Formula & Case & Method & TS distance between the Si and Ge atoms that become bonded [Å] & TS distance between the H and B atoms that become bonded [Å] & Transition-state interatomic distance of the Si–H bond broken in the reaction [Å] & ν$_i$(TS), lower bound [cm-1] \\
\hline
2×1 reconstruction of the clean Ge(001) surface & reaction Si2H6(g) → Si2H5* + H* (dissociative adsorption; Si2H5 goes to the Ge atom and H to the B atom) at the two atoms of one dimer (bare Ge and bare B), periodic surface cell, 2.56 nm² & r2SCAN+rVV10 & 3.88 & 1.78 & 1.52 & 179 \\